| Crystal | System | Theory | Bond angle Si-O-Ge [degrees] |
|---|---|---|---|
| zincblende SiGe | interstitial O paired with interstitial H (Oᵢ–Hᵢ), an ordered alloy, charge -1, Cs symmetry, atom: the defect's O, with 1 Si and 1 Ge as neighbours | r²SCAN | 121 |